DFT results

Crystal & Space group & System & Functional & Result \\
\hline
Cs3 O4 Re1 & Imm2, No. 44 & arsenic dopant on an oxygen site (5-fold site), 6.25% As & r2SCAN & total spin magnetic moment of the cell 0.999 μ_B; largest on-site spin moment 0.628 μ_B \\
Ag4 Au7 Pd1 & P$\bar{1}$, No. 2 & neutral silver-on-gold antisite (site 4 of 4), 24-atom cell & OFR2 & density of states within about 0.4 eV of the Fermi energy 0.277 states/eV per atom \\
HfTi2Se6 & P-31m & - & r²SCAN+D3(BJ) & mean atomic volume 23 Å3/atom \\
Pd5 Pt1 Sc2 Si1 & Cm, No. 8 & - & PBEsol & density of states within about 0.4 eV of the Fermi energy 0.355 states/eV per atom \\